Crystal, Case, Theory, Remark, Result
a-SiO2 (4.1 F/nm²), "C atom (bonded to 2 H, N and C; C-N 1.46 Å, C-C 1.52 Å; one of 7 alike) of intact adsorbed Hf(NEt2)4, coverage 0.69 × 10¹⁴ cm⁻²", r2SCAN+rVV10, "one small patch, and a learned potential made the glass; the surface is metastable, as it has a lower form", shortest C-H bond distance 1.09 angstrom; max. C-H bond distance 1.10 angstrom; vertical offset Δz from the highest non-H atom of the pre-adsorption surface 2.5 angstrom
a-Al2O3 (7.2 OH/nm²), "C atom (in C16H41HfN4; bonded to 2 H, N and C; C-N 1.47 Å, C-C 1.53 Å) of reacted Hf(NEt2)4 (turned into C16H41HfN4 (with H from the slab, on O)), coverage 0.45 × 10¹⁴ cm⁻²", r2SCAN+rVV10, "one small patch, and a learned potential made the glass; the surface is metastable, as it has a lower form; other products may be lower", shortest C-H bond distance 1.09 angstrom; max. C-H bond distance 1.10 angstrom; vertical offset Δz from the highest non-H atom of the pre-adsorption surface 2.9 angstrom
clean Si(100)-p(2×2) with buckled dimers, "C atom (in C4H10N; bonded to 2 H, N and C; one of 2 alike) of reacted Ta(NtBu)(NEt2)3 (split into C12H29N3Ta (on Si) and C4H10N (on Si)), coverage 0.42 × 10¹⁴ cm⁻²", r2SCAN+rVV10, other products may be lower, shortest C-H bond distance 1.09 angstrom; max. C-H bond distance 1.10 angstrom; bond length d(C-N) 1.45 angstrom; C–C bond length 1.52 angstrom; vertical offset Δz from the highest non-H atom of the pre-adsorption surface 2.6 angstrom
"hydroxylated m-HfO2(-111) surface with terminal OH, bridging OH and H2O coverages of 2.3, 2.3 and 2.3 nm⁻²", "C atom (in C8H26N4Zr; bonded to 3 H and N; one of 8 alike) of reacted Zr(NMe2)4 (turned into C8H26N4Zr (with H2 from the slab, on O)), coverage 0.76 × 10¹⁴ cm⁻²", r2SCAN+rVV10, other products may be lower, shortest C-H bond distance 1.09 angstrom; max. C-H bond distance 1.10 angstrom; bond length d(C-N) 1.47 angstrom; vertical offset Δz from the highest non-H atom of the pre-adsorption surface 1.6 angstrom
Mo(110) with half a monolayer of O adsorbed at three-fold hollows in a (2×1) pattern, "C atom (bonded to 3 H and C; C-C 1.51 Å) of intact adsorbed Hf(NEtMe)4, coverage 0.55 × 10¹⁴ cm⁻²", r2SCAN+rVV10, "at best metastable, as a reacted form is lower", shortest C-H bond distance 1.09 angstrom; max. C-H bond distance 1.11 angstrom; vertical offset Δz from the highest non-H atom of the pre-adsorption surface 1.9 angstrom